Task: estimate the HSE06 hybrid DFT result for Sc2AsSe [P63/mmc, No. 194] (remark: doubtful: it includes the strain energy of another functional's geometry).
Answer: heat of formation -1.75 eV per atom

Task: estimate the r2SCAN meta-GGA result for TaWN [P4/nmm].
Answer: heat of formation -0.83 eV per atom